Computed values

## ScAlN2 (P4/mmm), +2.4% biaxial strain in the (100) plane, other dimensions held
GGA-PBEsol results
energy relative to the unstrained structure: 19.17 meV/atom
avg. in-plane stress (+ = tension): 12.47 GPa

## TaVMoO8 (Cm), -1.5% biaxial strain in the (010) plane
MACE-MPA-0 (machine-learned potential) results
energy relative to the unstrained structure: 4.774 meV/atom
avg. in-plane stress (+ = tension): -3.839 GPa

## AlN (F-43m), +1.5% uniaxial strain along [111], other dimensions held
PBE+D4 results
energy relative to the unstrained structure: 3.160 meV/atom
σ_uniaxial (tensile > 0): 6.594 GPa

## HfSSe (P3m1), [0001] axis strained uniaxially by -4.5%
MACE-MPA-0+D3(BJ) (machine-learned potential) results
energy relative to the unstrained structure: 8.147 meV/atom
σ_uniaxial (tensile > 0): -2.781 GPa

## TaTi2C2Si (P3m1), sheared by +3% between the [1-100] and [11-20] axes
GGA-PBEsol results
energy relative to the unstrained structure: 4.053 meV/atom
shear stress component: 3.662 GPa

## In4Al3P3As4 (R3m), -0.5% biaxial strain in the (0001) plane
PET-OMat-S (machine-learned potential) results
energy relative to the unstrained structure: 0.524 meV/atom
avg. in-plane stress (+ = tension): -0.662 GPa

## Nb2CN (R-3m), (10-10) in-plane biaxial strain of +1%
PET-OMat-S (machine-learned potential) results
energy relative to the unstrained structure: 3.621 meV/atom
avg. in-plane stress (+ = tension): 5.045 GPa

## V3Fe3Sn2 (P-6m2), uniaxial ε_[0001] = +4.5%, ε⊥ = 0
PET-OMat-S (machine-learned potential) results
energy relative to the unstrained structure: 21.61 meV/atom
σ_uniaxial (tensile > 0): 9.662 GPa

## SiC7 (P-43m), (001) in-plane biaxial strain of -1%
Tersoff (force field) results
energy relative to the unstrained structure: 3.476 meV/atom
avg. in-plane stress (+ = tension): -8.390 GPa

## GaAl (R-3m), (10-10) in-plane biaxial strain of +1.5%
GGA-PBEsol results
remark: doubtful
energy relative to the unstrained structure: 1.099 meV/atom

## cubic BaTiO3 (Pm-3m), +2.4% shear strain between [001] and [110]
rigid-ion Morse (force field) results
energy relative to the unstrained structure: 3.009 meV/atom
shear stress component: 3.133 GPa

## 14H-SiC (P3m1), +0.5% biaxial strain in the (10-10) plane
Vashishta (force field) results
energy relative to the unstrained structure: 0.739 meV/atom
avg. in-plane stress (+ = tension): 2.278 GPa

## Ge5Si (Imm2), (001) in-plane biaxial strain of +0.5%
GGA-PBEsol results
energy relative to the unstrained structure: 0.434 meV/atom
avg. in-plane stress (+ = tension): 0.659 GPa

## Ti4VCrC4 (C2/m), (001) in-plane biaxial strain of -3.6%
SevenNet-0 (machine-learned potential) results
energy relative to the unstrained structure: 35.33 meV/atom
avg. in-plane stress (+ = tension): -13.83 GPa

## SiO2 (Pccn), +1.6% biaxial strain in the (100) plane, other dimensions held
GGA-PBEsol results
energy relative to the unstrained structure: 5.650 meV/atom
avg. in-plane stress (+ = tension): 4.157 GPa

## Ir2Pd2GeSi (P3m1), +1% biaxial strain in the (10-10) plane
MACE-MPA-0 (machine-learned potential) results
energy relative to the unstrained structure: 1.484 meV/atom
avg. in-plane stress (+ = tension): 1.586 GPa

## HfSn3S8, 2D slab, under an in-plane biaxial strain of -1%
MACE-MPA-0+D3(BJ) (machine-learned potential) results
energy relative to the unstrained structure: 2.585 meV/atom
average in-plane stress (tensile positive): -1.081 N/m

## SiGe (Imm2), [100] axis strained uniaxially by -1.6%
PET-MAD-S 1.6 (machine-learned potential) results
energy relative to the unstrained structure: 2.207 meV/atom
σ_uniaxial (tensile > 0): -2.095 GPa

## Si2CGe (Cm), +2% biaxial strain in the (010) plane
CHGNet 0.3.0 (machine-learned potential) results
remark: doubtful: it relaxed to a cell whose proportions differ from the given one's by over 8%
energy relative to the unstrained structure: 8.182 meV/atom
avg. in-plane stress (+ = tension): 4.225 GPa

## CsH2SbO4 (P2_1), (001) in-plane biaxial strain of -2.25%
revPBE results
energy relative to the unstrained structure: 2.011 meV/atom
avg. in-plane stress (+ = tension): -0.770 GPa

## NaFeAs (P4/nmm), (001) in-plane biaxial strain of +1.2%
MACE-MPA-0 (machine-learned potential) results
energy relative to the unstrained structure: 1.579 meV/atom
avg. in-plane stress (+ = tension): 1.228 GPa

## β-Si3N4 (P6_3/m), [0001] axis strained uniaxially by +2.25%
GGA-PBE results
energy relative to the unstrained structure: 7.773 meV/atom
σ_uniaxial (tensile > 0): 10.33 GPa

## ZrW4Ti3Si8 (Pm), [100] axis strained uniaxially by -0.75%
MACE-MPA-0 (machine-learned potential) results
remark: doubtful: it relaxed to a cell whose proportions differ from the given one's by over 8%
energy relative to the unstrained structure: 0.328 meV/atom
σ_uniaxial (tensile > 0): -0.973 GPa

## Sr2CuO2I2, 2D slab, under an in-plane biaxial strain of +1%
PBE+D3(BJ) results
energy relative to the unstrained structure: 1.953 meV/atom
average in-plane stress (tensile positive): 1.300 N/m

## Mo2SSe3 (P2/m), +3% shear strain between [010] and [001]
r2SCAN+D3(BJ) results
energy relative to the unstrained structure: 0.946 meV/atom
shear stress component: 0.489 GPa

## cubic perovskite SrHfO3, [110] axis strained uniaxially by -0.8%
GGA-PBE results
energy relative to the unstrained structure: 0.713 meV/atom
σ_uniaxial (tensile > 0): -1.852 GPa

## InAlSb2 (Pmn2_1), (100) in-plane biaxial strain of +0.75%
GGA-PBE results
energy relative to the unstrained structure: 1.080 meV/atom
avg. in-plane stress (+ = tension): 0.603 GPa

## CdZnS2 (R3m), (10-10) in-plane biaxial strain of -1%
Stillinger-Weber (force field) results
energy relative to the unstrained structure: 2.125 meV/atom
avg. in-plane stress (+ = tension): -1.561 GPa

## MoSSe, 2D slab, under an in-plane biaxial strain of +6%
GFN1-xTB (tight binding) results
energy relative to the unstrained structure: 65.59 meV/atom
average in-plane stress (tensile positive): 4.965 N/m

## HfMo3N4 (C2/m), +1.2% uniaxial strain along [100]
MACE-MPA-0 (machine-learned potential) results
energy relative to the unstrained structure: 1.984 meV/atom
σ_uniaxial (tensile > 0): 4.929 GPa

## Co3Al (P-3m1), [11-20] axis strained uniaxially by -2%
EAM (force field) results
energy relative to the unstrained structure: 0.830 meV/atom
σ_uniaxial (tensile > 0): -1.530 GPa

## beta-InSe, (0001) in-plane biaxial strain of +1.6%
r2SCAN+D4 results
energy relative to the unstrained structure: 3.877 meV/atom
avg. in-plane stress (+ = tension): 1.264 GPa